Calculated properties

* orthorhombic Cd2PbSe3 in Imm2, No. 44: rev-vdW-DF2 (remark: doubtful) hole eff. mass (directional harmonic avg.) 0.550 m_0
* shcherbinaite (O5V2), +1% biaxial strain parallel to (001): GGA-PBEsol frequency of the lowest Γ-point optical mode (negative values denote imaginary frequencies) 62.92 cm⁻¹, one-third of the trace of the high-frequency dielectric tensor 5.670, n_avg (long-wavelength limit, mean over directions) 2.381; vs observed: unstrained O5V2 (Pmmn): electronic permittivity = 4, refractive index = 2.42
* rhombohedral CdS2Sc in R-3m, No. 166: LDA θ_D^el 318.3 K
* rhombohedral Al3ZnZr2 in R-3m, No. 166: GGA-PBEsol average DOS within approximately ±0.2 eV of the Fermi level 0.525 states/eV per atom
* tetragonal Au5V in P4/mmm, No. 123: MACE-MPA-0 (machine-learned potential) (remark: not the ground state; without LO-TO splitting) highest optical phonon frequency at Γ 203 cm⁻¹
* cubic CdF6In2Mn in Fm-3m, No. 225: HSE (remark: not the ground state) net magnetic moment μ 0.5 μ_B/atom
* WZ AsIn, uniaxial strain ε = +0.8% along [0001]: GFN1-xTB (tight binding) energy relative to the unstrained structure 0.371 meV per atom, σ_uniaxial (tensile > 0) 0.531 GPa
* rhombohedral As3Ga5N2 in R3m, No. 160, same cell size and shape as Ga5N2P3: r²SCAN average DOS within approximately ±0.2 eV of the Fermi level 0.053 states/eV per atom